First-principles data

NiSiO3 (C2/c) | PET-OMat-S (machine-learned potential) | polycrystalline shear modulus in the Voigt-Reuss-Hill approximation: 62.08 GPa | VRH Young's modulus: 156.6 GPa | Poisson's ratio from the Hill-averaged bulk and shear moduli: 0.261 | longitudinal sound speed in the polycrystalline material: 6.891 km/s | aggregate shear-wave velocity VS: 3.918 km/s | Debye temperature derived from elastic moduli: 581.9 K
W5Ta4 (I4/mmm) | HSE | average DOS within approximately ±0.2 eV of the Fermi level: 0.544 states/eV per atom
Mg2PbF6 (P-31m), (10-11) surface, 10.3 Å film | HSEsol | calculated smallest direct gap: 6.320 eV
Ni3CuPdSc (R3m) | HSE (remark: doubtful: it includes the strain energy of another functional's geometry) | ΔE_mix vs. F-43m ScPdNi4 and F-43m ScPdCu4: -2.359 meV atom⁻¹
Cd6ZnS2Se5 (R3m) | r²SCAN | calculated largest eigenvalue gap in the neighborhood of the Fermi level: 1.111 eV | calculated ε(lowest unoccupied) − ε(highest occupied): 1.111 eV
CoRhNb2 (P4/mmm) | OFR2 (remark: doubtful: it includes the strain energy of another functional's geometry) | enthalpy of formation: -0.2 eV/atom
Sn2Ir2Mg(0001) surface (P-3m1), t_film = 10.8 Å | r²SCAN+SOC | WF: 4.7 eV
TaNb9C5 (P3m1), B substituting for C (site 2 of 5), 20% B | r²SCAN+SOC | average DOS within approximately ±0.4 eV of the Fermi level: 0.461 states/eV per atom
Ta4Co3IrGe4 (Pm) | GGA-PBEsol | calculated electronic band gap: 0.0 eV
Ir5MnMg2B2 (P4/mbm), Cu_Ir (4-fold site), sublattice concentration 1/20 | r²SCAN (remark: not the ground state) | average DOS within approximately ±0.4 eV of the Fermi level: 0.337 states/eV per atom | spin polarization around the Fermi energy: 23.16 % | highest spin moment of any atom: 3.591 μ_B
HgSn5Se6 (C2/m), v_Sn^× (site 3 of 3), 36-atom host supercell | r²SCAN | average displacement of first-nearest-neighbor atoms away from the defect site: 0.191 Å | max. displacement of host atoms: 0.547 Å
wurtz-stannite CdCu2SiS4, Bi_Cd, sublattice concentration 1/4 | DD-r²SCANH | calculated largest eigenvalue gap in the neighborhood of the Fermi level: 1.583 eV | calculated ε(lowest unoccupied) − ε(highest occupied): 1.583 eV | total spin moment ms of the cell: 1 μ_B | highest spin moment of any atom: 0.334 μ_B; vs observed: undoped CdCu2SiS4 (wurtz-stannite, Pmn21): band gap = 2.45 eV (300 K, indirect)
NbYN2(11-20) surface (P6_3/mmc), t_film = 6.3 Å | r²SCAN | WF: 3.1 eV
Ir2Lu2O7 (Fd-3m), P_O (next to 4 Lu), sublattice concentration 1/28 | GAM | average DOS within approximately ±0.4 eV of the Fermi level: 0.492 states/eV per atom
InGa2AsSb2 (P3m1), Sn substituting for Sb (next to 1 Ga and 3 In), 1 in 8 | revTPSS | average DOS within approximately ±0.4 eV of the Fermi level: 0.118 states/eV per atom
Pt2Nb3Ti4 (P-3m1), H_i^×, 36-atom host supercell, chemical potentials taken from the elemental phases | vdW-DF3-opt2 (remark: doubtful: it includes the strain energy of another functional's geometry) | E_f: -0.3 eV
ScGeO, slab model of the (100) surface, thickness ≈ 7 Å, indices referred to the ordered cell, La substituted for the outermost Sc | r²SCAN (remark: doubtful) | WF: 2.3 eV
Ge5Si2C (Pm), P_Ge (site 3 of 5), sublattice concentration 1/20 | r²SCAN | average DOS within approximately ±0.4 eV of the Fermi level: 0.115 states/eV per atom
Pt3Ni2Al (Cmmm) | GGA-PBEsol | longitudinal sound speed in the polycrystalline material: 4.824 km/s | aggregate shear-wave velocity VS: 2.426 km/s | Debye temperature derived from elastic moduli: 342.6 K
Ta4NbMo5 (P4/mmm), (110) surface, 6.8 Å film | r²SCAN+D3(BJ)-ATM+SOC (remark: doubtful: it includes the strain energy of another functional's geometry) | surface energy γ: 3.2 J/m²
HfNbN2 (P-6m2), neutral C interstitial, 48-atom cell | r²SCAN+SOC | average DOS within approximately ±0.4 eV of the Fermi level: 0.278 states/eV per atom
NiK2O2(110) surface (I4/mmm), t_film = 5.5 Å | HISS | ionization potential: 5.8 eV
Zn4CdSeTe4 (R3m) | HSE | volume: 29 A^3/atom
Au4RhY5(101) surface (P4/mmm), t_film = 10.3 Å | r²SCAN+SOC | WF: 3.6 eV
Al2Mn (Fddd) | HSE | magnetization M: 0.8 Bohr magnetons per atom
Cu8In (I4/mmm), (100) surface, 15.5 Å film | r²SCAN | surface energy γ: 1.6 J/m²
In2Pd3Sb(110) surface (Cmcm), t_film = 12.2 Å | r²SCAN | WF: 4.5 eV
Cu4PdPt4 (I4/mmm), v_Cu^×, 27-atom host supercell | r²SCAN | average DOS within approximately ±0.4 eV of the Fermi level: 0.789 states/eV per atom
ZrBrClI2 (C2) | r²SCAN+D3(BJ) | volume: 36 A^3/atom
Mo6WNb (P4/mmm), Nb_W^×, 32-atom host supercell | HSE | average DOS within approximately ±0.4 eV of the Fermi level: 0.381 states/eV per atom
AgZrHfMg (P4mm) | r²SCAN+SOC (remark: doubtful: it includes the strain energy of another functional's geometry) | enthalpy of formation: -0.1 eV/atom
InKSbH (R3m), v_Sb^×, 52-atom host supercell, chemical potentials taken from the elemental phases | GGA-PBEsol | E_f: 2.0 eV